formula; case; theory; remark; ¹⁷O quadrupole coupling C_Q (eQV_zz/h) [MHz]
amorphous InGaZnO4 (cooled at 270 K/ps); "O atom (bonded to 3 In and 1 Ga; 2.68 Å from the defect) at an O vacancy holding one H (charge -1; as H on metal; the missing O was bonded to 2 In, 1 Ga and 1 Zn; nearest metals In at 1.9 Å, Ga at 1.9 Å, Zn at 2.0 Å, In at 2.7 Å and Ga at 3.6 Å)"; HSE06 on r²SCAN geometries; "such values missed their lab check; a learned potential made the glass; it may ionize in a larger cell; metals trap two of the electrons, and in HSE06 such forms are almost never as stable as charge +1"; 3.18